Cs2CaI3Br (Immm) was studied in r2SCAN+rVV10, where its volume equals 46.6 Å3/atom. RbKSiTe2S (C2/m) was studied in r2SCAN+rVV10, where its volume equals 35.4 Å3/atom. Na2IrF6 (P42/mnm) was studied in r2SCAN meta-GGA, where its volume equals 13.9 Å3/atom. AgIn12Bi3 (P4/mmm) was studied in r2SCAN meta-GGA, where its volume equals 27.3 Å3/atom. Pt2AuB (R3m) was studied in r2SCAN meta-GGA, where its volume equals 14.5 Å3/atom. Within r2SCAN meta-GGA, YPd3Ga2 (P63/mmc) is found to have a volume of 17.1 Å3/atom. Within r2SCAN meta-GGA, Mg3Pd3Au2 (Pmmm) is found to have a volume of 16.1 Å3/atom. ordered YAgGe0.5Si0.5 (P-6m2) was studied in r2SCAN meta-GGA, where its volume equals 21.0 Å3/atom. MgHf2Zr3 (P4/mmm) was studied in r2SCAN meta-GGA, where its volume equals 23.0 Å3/atom. Within r2SCAN+U, K3Ca2NpO6 (C2/m) is found to have a volume of 16.0 Å3/atom. Within r2SCAN+U, NiInPuO6 (P-31c) is found to have a volume of 12.2 Å3/atom. Within r2SCAN meta-GGA, ScFe4In (F-43m) is found to have a volume of 14.8 Å3/atom. Y2CuGa (P4/mmm) was studied in r2SCAN meta-GGA, where its volume equals 22.0 Å3/atom. Within r2SCAN+U, LiV(HPO4)(PO4) (P21) is found to have a volume of 10.4 Å3/atom. Within r2SCAN meta-GGA, AcInIO6 (P312) is found to have a volume of 15.6 Å3/atom. MgPdPtSn (F-43m) was studied in r2SCAN meta-GGA, where its volume equals 16.7 Å3/atom. FeNi2Ga3 (P4/mmm) was studied in r2SCAN meta-GGA, where its volume equals 12.3 Å3/atom. Fe2CoZnN (P4/mmm) was studied in r2SCAN meta-GGA, where its volume equals 10.7 Å3/atom. Pt2TaAl (P4/mmm) was studied in r2SCAN meta-GGA, where its volume equals 15.2 Å3/atom. Mn2Pd4InSn (R-3m) was studied in r2SCAN meta-GGA, where its volume equals 16.3 Å3/atom. Within r2SCAN meta-GGA, W2CrIr9 (P4/mmm) is found to have a volume of 14.3 Å3/atom. Within r2SCAN+rVV10, C11H12Au2Cl8N2 (Ima2) is found to have a volume of 14.2 Å3/atom. Within r2SCAN meta-GGA, Ba4SrTa3O12 (Im-3m) is found to have a volume of 14.9 Å3/atom. Within r2SCAN meta-GGA, Ba3Au2Al9 (Immm) is found to have a volume of 24.3 Å3/atom.